* single WSe₂ sheet, one impact of a neutral 5 eV O atom, incident along the normal, on a line that passes 0.51 Å from Se at the top and 1.48 Å from W 1.7 Å below the top, slab at 0 K, at the moment of the greatest force on the projectile: DFT-r2SCAN (remark: not checked against measurements; one trajectory, not a mean) E_pot relative to the resting slab plus the isolated projectile 3.64 eV